Computed values

| crystal | system | functional | remark | result |
|---|---|---|---|---|
| O vacancy near the interface of ZrO2/SiO2 on Si(001) | 1.7 Å inside a-SiO2, from interface 3, the second interface of SiO2 with ZrO2, at a 2-fold Si-coordinated site | DFT-HSE06 | one site in one model; one charge is only metastable; this method missed its lab check; includes rebonding | 1D configuration coordinate offset ΔQ, charge states +1/0 9.1 amu^½ Å |
| pristine (0001) facet of hexagonal-phase La2O3 | F atom (bonded to 3 La of the surface) of reacted ClF3 (split into ClF (on La) and 2 × F (on La)), coverage 0.83 × 10¹⁴ cm⁻² | PBEsol ΔSCF on r2SCAN+rVV10 geometries | its lab check passed, but had no case like this; other products may be lower; a little less sure, as it converged slowly | F 1s core ionization energy (relative to the vacuum level of the surface with no adsorbate, calibrated using one experimental peak) 688.17 eV |
| bare TiO2-terminated tetragonal SrTiO3(001) after adsorption of 2.5 HF per nm² | reaction HF(g) → HF(surface, split or whole), simulation cell with a 1.21 nm² cross-section parallel to the surface | r2SCAN+rVV10 | not checked against measurements; a rebuilt layer, which a real surface needn't reach | mean differential reaction energy over the range from zero to this coverage -2.03 eV; ΔEr averaged over the coverage interval starting at 0.8 nm⁻² and ending at this coverage -1.99 eV |
| added sulfur atom in amorphous W2N | one cell, lowest-energy site, 5 × W at 2.31, 2.37, 2.46, 2.47, 2.53 Å, zero-point energy not included | PBEsol on rescaled r2SCAN geometries | not checked against measurements; the glass itself settled at a site, which makes this unsure; a cell of the glass isn't fully settled; a most stable site has a host atom moved to another place, and a lower one may have been missed; a learned potential made the glass | solution energy per atom at the most stable site relative to triplet S2 gas -2.34 eV |
| bare (110) face of InP | Sn atom (in C6H18N3Sn; bonded to 3 N) of reacted Sn(NMe2)4 (split into C6H18N3Sn (on In) and C2H6N (on P)), coverage 0.68 × 10¹⁴ cm⁻² | r2SCAN on r2SCAN+rVV10 geometries | other products may be lower | atoms-in-molecules (AIM) charge on Sn in the ground state 1.17 e; QTAIM charge of Sn in the presence of the core hole, including the hole's charge 1.50 e; Bader electrons gained by the adsorbate upon core-hole creation (overestimates the charge transfer) 0.25 |
| 4H-carborundum | (Be_Si + F_C) complex, 4H polytype, charge 0, spin 1/2, on the hexagonal site of Si and the quasi-cubic site of C, about C1 symmetry, nucleus: F with 2 Si at 1.85 Å, part of the defect, 2.58 Å from the atom with the most spin | PBEsol on HSE06 geometries | this charge is never the stable one; in a test radical the isotropic part was over 25% off the all-electron value | a_iso(¹⁹F) 1504 MHz; anisotropic ¹⁹F hyperfine constant b (A∥ = a + 2b) 49.9 MHz |
| AlH3(N(CH3)3) adsorbed on Ir(111) precovered with 6.8 Cl per nm² | 1.03 nm² of surface per periodic cell | rev-vdW-DF2 | an adsorbed state may be short-lived; it may split as it lands | q_Bader(ads) 1.54 e; ΔΦ_ads -1.43 eV; maximum harmonic vibrational wavenumber of the adsorbate 3058 cm-1 |
| Ti_W in freestanding 1L WSe2 (2H phase, biaxial strain ε = −2%) | - | DFT-HSE06 | - | stable charge state at midgap Fermi level -1 e; upper end of the range of stable charges 0.00 e; q_min (stable charge states) -2 e |
| formation of P(O)(OH)2(OGe(SiH3)3) and H2O from H3PO4 and Ge(OH)(SiH3)3 in water | 1 mol dm⁻³ in pure water, undissociated forms, no explicit solvent | DLPNO-CCSD(T)/CBS//B3LYP-D4 plus ωB97M-V/SMD solvation | checked against only a few measurements | Gibbs free energy of reaction at 25 °C -17.7 kJ/mol |
| amorphous 5:1:6 indium-gallium-zinc oxide | O atom (neighbours Zn at 1.96 Å (which has 5 O), Zn at 1.98 Å (3 O), Zn at 1.99 Å (5 O), Zn at 2.30 Å (5 O), Zn at 2.44 Å (5 O); 3.79 Å from the defect) at an O vacancy holding one H (charge -1; as H on metal; the missing O was bonded to 2 In and 2 Zn; nearest metals Zn at 2.0 Å, In at 2.0 Å, Zn at 2.2 Å, In at 2.4 Å and Zn at 3.1 Å) | DFT-r2SCAN | not checked against measurements; a learned potential made the glass; it may ionize in a larger cell; metals trap two of the electrons, and in HSE06 such forms are almost never as stable as charge +1; without the cell's charged background, about 0.2 eV higher per unit of positive charge; with the core hole its sign may differ | initial-state oxygen 1s core-electron binding energy minus its mean value in the film without defects -0.74 eV; initial-state O 1s core-level binding energy shift relative to the same atom in the defect-free structure -0.67 eV |
| Si vacancy near the interface of SiO2 on the (11-20) face of 4H-SiC | site coordinated to 4 C in the 4H-SiC layer, at a distance of 6.8 Å from interface 1 | DFT-HSE06 | one site in one model; the defect moves or rebonds away from this site | net spin polarization N↑ − N↓ in charge state +1 1 μB; shortest C-C distance across the vacancy in charge state +1 1.56 Å; largest local magnetic moment by Hirshfeld analysis, on C, charge state +1 0.46 μB |
| amorphous In-Ga oxide (In:Ga = 1:5) | In atom (neighbours O at 2.11, 2.14, 2.16, 2.24, 2.34 and 2.36 Å; nearest metal Ga at 3.14 Å; 3.28 Å from the defect) at interstitial H (charge +1; as a hydroxyl; nearest metals Ga at 2.3 Å, Ga at 2.5 Å, In at 2.8 Å, Ga at 2.8 Å and In at 3.3 Å) | r2SCAN ΔSCF | not checked against measurements; a learned potential made the glass; includes a lasting rearrangement of the glass; without the cell's charged background, about 0.2 eV higher per unit of positive charge | In 3d binding energy relative to the average for indium in the defect-free film 0.20 eV |
| In2O3 (Ia-3) with Bi on 6.25% of the In sites (1.9×10²¹ cm⁻³) | periodic array of neutral dopants, site beside 6 O, at the undoped r2SCAN lattice, site symmetry -3, no spin-orbit coupling | DFT-r2SCAN | not checked against measurements; another form is close in energy, and other methods may prefer it; one dopant per cell can't show mixed charge states | no. of free carriers per dopant (host conduction or valence band) 0.00 |
| gaseous GeCpMe3 | name: (cyclopentadienyl)trimethylgermane | binary-encounter-Bethe (BEB) theory on Hartree-Fock orbitals with an ωB97M-V threshold | this method missed its lab check | maximum total electron-impact ionization cross section 23.2 Å² |
| Fe at the coincidence interface of Cu(111) with Ta-terminated WC-type TaN(0001) | substituting on the most compressed Cu site, one solute atom per 0.66 nm², matched at 4:3 surface cells, rotated by 30°, TaN strained by -0.6% and -0.6% | DFT-r2SCAN | not checked against measurements; an idealized interface, with no sites tried inside the TaN | ΔE_seg (bulk Cu substitutional reference, negative = exothermic segregation) -0.08 eV |
| Ru(Me-amd)2(CO)2 adsorbed on Ru(0001) precovered with 1.3 Me-amd per nm² | 1.59 nm² cell, Me-amd: N,N'-dimethylacetamidinate | rev-vdW-DF2 | the search may have missed a lower arrangement of the layer | d_max(Ru-C) within the adsorbate 2.16 Å; d_max(C-O) within the adsorbate 1.21 Å |